DFT results

According to r²SCAN+U, TiVO4 (space group Pmn21) has a zz component of the Ti electric-field-gradient tensor in its principal axis system of -3.26 ×10²¹ V/m², an asymmetry parameter of the electric field gradient at Ti of 0.76, a Ti NQCC (absolute value) of 19.5 MHz, a highest NQR transition frequency for Ti of 3.91 MHz, a zz component of the V electric-field-gradient tensor in its principal axis system of 6.27 ×10²¹ V/m² and an asymmetry parameter of the electric field gradient at V of 0.14. At the DFT (r2SCAN) level, CoSbS (space group Pbca) shows a zz component of the Co electric-field-gradient tensor in its principal axis system of -2.83 ×10²¹ V/m², an asymmetry parameter of the electric field gradient at Co of 0.63, a Co NQCC (absolute value) of 28.8 MHz, a highest NQR transition frequency for Co of 5.91 MHz, a zz component of the Sb electric-field-gradient tensor in its principal axis system of 36.0 ×10²¹ V/m² and an asymmetry parameter of the electric field gradient at Sb of 0.13. According to DFT (r2SCAN), Y3ScNi8 (space group R3m) has a zz component of the Sc electric-field-gradient tensor in its principal axis system of -0.21 ×10²¹ V/m², an asymmetry parameter of the electric field gradient at Sc of 0.00, a Sc NQCC (absolute value) of 1.13 MHz and a highest NQR transition frequency for Sc of 0.243 MHz. At the r²SCAN+rVV10 level, SbOF3 (space group P42/mnm) shows a zz component of the Sb electric-field-gradient tensor in its principal axis system of -15.7 ×10²¹ V/m², an asymmetry parameter of the electric field gradient at Sb of 0.52, a Sb NQCC (absolute value) of 206 MHz, a highest NQR transition frequency for Sb of 59.0 MHz, a zz component of the O electric-field-gradient tensor in its principal axis system of 18.2 ×10²¹ V/m² and an asymmetry parameter of the electric field gradient at O of 0.04. According to DFT (r2SCAN), YTiNbO6 (space group P21/c) has a zz component of the Y electric-field-gradient tensor in its principal axis system of -3.81 ×10²¹ V/m², an asymmetry parameter of the electric field gradient at Y of 0.73, a zz component of the Ti electric-field-gradient tensor in its principal axis system of -3.12 ×10²¹ V/m², an asymmetry parameter of the electric field gradient at Ti of 0.55, a Ti NQCC (absolute value) of 18.6 MHz and a highest NQR transition frequency for Ti of 3.86 MHz. At the DFT (r2SCAN) level, Ca5PdGa2 (space group I4/mcm) shows a zz component of the Pd electric-field-gradient tensor in its principal axis system of -2.65 ×10²¹ V/m², an asymmetry parameter of the electric field gradient at Pd of 0.00, a Pd NQCC (absolute value) of 42.2 MHz, a highest NQR transition frequency for Pd of 12.7 MHz, a zz component of the Ga electric-field-gradient tensor in its principal axis system of -6.02 ×10²¹ V/m² and an asymmetry parameter of the electric field gradient at Ga of 0.02. According to DFT (r2SCAN), AgSnNb2S4 (space group P-3m1) has a zz component of the Ag electric-field-gradient tensor in its principal axis system of -18.9 ×10²¹ V/m², an asymmetry parameter of the electric field gradient at Ag of 0.00, a zz component of the Sn electric-field-gradient tensor in its principal axis system of 14.2 ×10²¹ V/m², an asymmetry parameter of the electric field gradient at Sn of 0.00, a zz component of the Nb electric-field-gradient tensor in its principal axis system of -4.71 ×10²¹ V/m² and an asymmetry parameter of the electric field gradient at Nb of 0.00. At the DFT (r2SCAN) level, V12RhGe3 (space group Pmmm) shows a zz component of the Rh electric-field-gradient tensor in its principal axis system of -2.08 ×10²¹ V/m² and an asymmetry parameter of the electric field gradient at Rh of 0.30. At the r²SCAN+U level, Fr2UCl6 (space group P-3m1) shows a zz component of the Fr electric-field-gradient tensor in its principal axis system of 0.016 ×10²¹ V/m², an asymmetry parameter of the electric field gradient at Fr of 0.00, a zz component of the Cl electric-field-gradient tensor in its principal axis system of 3.62 ×10²¹ V/m², an asymmetry parameter of the electric field gradient at Cl of 0.27, a Cl NQCC (absolute value) of 7.16 MHz and a highest NQR transition frequency for Cl of 3.62 MHz. According to r²SCAN+rVV10, ordered CaTe0.5Se0.5 (space group R-3m) has a zz component of the Ca electric-field-gradient tensor in its principal axis system of 0.056 ×10²¹ V/m², an asymmetry parameter of the electric field gradient at Ca of 0.00, a Ca NQCC (absolute value) of 0.056 MHz, a highest NQR transition frequency for Ca of 0.012 MHz, a zz component of the Te electric-field-gradient tensor in its principal axis system of 4.47 ×10²¹ V/m² and an asymmetry parameter of the electric field gradient at Te of 0.00. According to DFT (r2SCAN), CsRbAt2O6 (space group Pm) has a zz component of the Cs electric-field-gradient tensor in its principal axis system of 1.79 ×10²¹ V/m², an asymmetry parameter of the electric field gradient at Cs of 0.01, a Cs NQCC (absolute value) of 0.149 MHz, a highest NQR transition frequency for Cs of 0.032 MHz, a zz component of the Rb electric-field-gradient tensor in its principal axis system of -0.83 ×10²¹ V/m² and an asymmetry parameter of the electric field gradient at Rb of 1. According to r²SCAN+rVV10, Ba8Bi3PBr4 (space group R-3m) has a zz component of the Bi electric-field-gradient tensor in its principal axis system of 12.4 ×10²¹ V/m², an asymmetry parameter of the electric field gradient at Bi of 0.30, a Bi NQCC (absolute value) of 126 MHz, a highest NQR transition frequency for Bi of 20.9 MHz, a zz component of the P electric-field-gradient tensor in its principal axis system of 1.53 ×10²¹ V/m² and an asymmetry parameter of the electric field gradient at P of 0.00. According to DFT (r2SCAN), CrNi5Zn4 (space group P4/mmm) has a zz component of the Cr electric-field-gradient tensor in its principal axis system of -0.78 ×10²¹ V/m², an asymmetry parameter of the electric field gradient at Cr of 0.00, a Cr NQCC (absolute value) of 2.82 MHz and a highest NQR transition frequency for Cr of 1.41 MHz. At the DFT (r2SCAN) level, Ca2Zn3InGa4 (space group P-4m2) shows a zz component of the Ca electric-field-gradient tensor in its principal axis system of 1.21 ×10²¹ V/m², an asymmetry parameter of the electric field gradient at Ca of 0.23, a Ca NQCC (absolute value) of 1.19 MHz, a highest NQR transition frequency for Ca of 0.255 MHz, a zz component of the In electric-field-gradient tensor in its principal axis system of -5.74 ×10²¹ V/m² and an asymmetry parameter of the electric field gradient at In of 0.00. According to DFT (r2SCAN), La2PtSi (space group Amm2) has a zz component of the Si electric-field-gradient tensor in its principal axis system of -2.30 ×10²¹ V/m² and an asymmetry parameter of the electric field gradient at Si of 0.66. According to DFT (r2SCAN), MgPd3Al2 (space group P4/mmm) has a zz component of the Mg electric-field-gradient tensor in its principal axis system of -0.46 ×10²¹ V/m², an asymmetry parameter of the electric field gradient at Mg of 0.00, a Mg NQCC (absolute value) of 2.23 MHz, a highest NQR transition frequency for Mg of 0.668 MHz and a zz component of the Al electric-field-gradient tensor in its principal axis system of -0.01 ×10²¹ V/m².